Simulation summary

A neutral In atom on Si's site in H-terminated Si(001)-(2×1) under −3.0% biaxial strain (simulation cell of area 2.22 nm²) was studied in r²SCAN+rVV10, where its mean length of the In atom's bonds to the host (in the top atomic layer) equals 2.64 Å, its mean length of the In atom's bonds to the host (in the second atomic layer) equals 2.55 Å, its mean length of the In atom's bonds to the host (in the third atomic layer (between the dimer rows)) equals 2.54 Å, its mean length of the In atom's bonds to the host (in the third atomic layer (under a dimer row)) equals 2.54 Å, its mean length of the In atom's bonds to the host (in the fourth atomic layer (between the dimer rows)) equals 2.53 Å and its mean length of the In atom's bonds to the host (in the fourth atomic layer (under a dimer row)) equals 2.50 Å.